Calculated properties

formula & symmetry & functional & remark & electrochemical double layer capacitance per unit area at the RPBE level [μF/cm²] & E$_{pzc}$ from RPBE [V] \\
\hline
CuGeAsTe & R3m & RPBE & on (01−12) & 13.9 & 0.20 \\
In2SbSe & P4/mmm & RPBE & on (110) & 14.4 & -0.54 \\
Au$_{6}$Cu$_{5}$ & Immm & RPBE & on (123) & 15.8 & 0.05 \\
NiAs-type SnPt & P6$_{3}$/mmc & RPBE & on (10−10) & 18.8 & -0.46 \\
In5Bi2Te & Cm & RPBE & on (20−1) & 16.9 & -0.95 \\
Pd2AgAu & R3m & RPBE & on (0001) & 15.2 & -0.06 \\